Compound & Space group & System & Theory & Remark & ⁶⁷Zn isotropic hyperfine interaction A_iso [MHz] & ⁶⁷Zn anisotropic hyperfine constant b (A∥ = a + 2b) [MHz] \\
\hline
InGaZnO4 & P2/m & vacancy–tungsten defect pair (Vac_Zn–W_In), Ga and Zn ordered in rows, charge +2, spin 1/2, on the In site with 6 O at a mean 2.19 Å, about C1 symmetry, nucleus: Zn with 4 O at 1.97 to 2.00 Å, 2.0 Å from the atom with the most spin & HSE06 & not fully relaxed; the isotropic part lacks core polarization & -15.8 & -0.94 \\
zincite (ZnO) & - & zinc–oxygen divacancy (Vac_Zn–Vac_O), charge +2, spin 1, about Cs symmetry, nucleus: Zn with 4 O at 1.94 to 2.01 Å, 2.01 Å from the atom with the most spin, mean of 2 alike, the lower in isotropic coupling's size of 2 such & HSE06 & the isotropic part lacks core polarization & -9.42 & -0.93 \\